Q: What does HSE06 give for TlSc4N3 (space group P63/mmc) (remark: without scattering by electrons; metallic, and in good metals electrons carry most of the heat; the lattice part leaves out scattering by electrons, so may be too high)?
A: The lattice thermal conductivity along a at 300 K by the Boltzmann equation in HSE06 is 21.78 W/(m K), the lattice thermal conductivity along b at 300 K by the Boltzmann equation in HSE06 is 21.78 W/(m K), the lattice thermal conductivity along c at 300 K by the Boltzmann equation in HSE06 is 7.71 W/(m K), the mean lattice thermal conductivity with one isotope of each element at 300 K by the Boltzmann equation in HSE06 is 17.19 W/(m K) and the lattice thermal conductivity in its best direction at 300 K by the Boltzmann equation in HSE06 is 21.78 W/(m K).

Task: estimate the HSE06 result for calcium neodymium aluminum oxide (CaNdAlO4) (space group I4mm).
Answer: lattice thermal conductivity along a at 300 K by the Boltzmann equation in HSE06 7.42 W/(m K), lattice thermal conductivity along b at 300 K by the Boltzmann equation in HSE06 7.42 W/(m K), lattice thermal conductivity along c at 300 K by the Boltzmann equation in HSE06 5.47 W/(m K), free path beyond which half of the heat is carried at 300 K by the Boltzmann equation in HSE06 21.5 nm, mean lattice thermal conductivity with one isotope of each element at 300 K by the Boltzmann equation in HSE06 6.80 W/(m K) and share of the heat-carrying phonons' scattering that is by four-phonon collisions at 300 K by the Boltzmann equation in HSE06 10.3 %